Task: estimate the DD-PBE0 on HSE06 geometries result for N-site Se in wurtzite AlN (charge 0, spin 1/2, about Cs symmetry, nucleus: Se with 4 Al at 2.28 to 2.36 Å, part of the defect, 2.36 Å from the atom with the most spin) (remark: the isotropic part lacks core polarization).
Answer: isotropic ⁷⁷Se hyperfine coupling constant -3.78 MHz and ⁷⁷Se anisotropic HFCC A_dip (A∥ = A_iso + 2A_dip) 0.31 MHz